LDA predicts that GaGe2SbTe5 in P3m1 ((0001) biaxial strain, ε = +1.6%) (remark: doubtful) has a DOS within ~0.2 eV of E_F of 0.243 states/eV per atom.

PBE+U gives AgF6LiMn in P-3 an E_form of -2.4 eV/atom.

GGA-PBE predicts that HgN2Si in P3m1 (P = 5 GPa) has a change in cell volume of -3.362 %.

r²SCAN predicts that Ge3O8Pb in Cmmm has a mean atomic volume of 10 Å3/atom.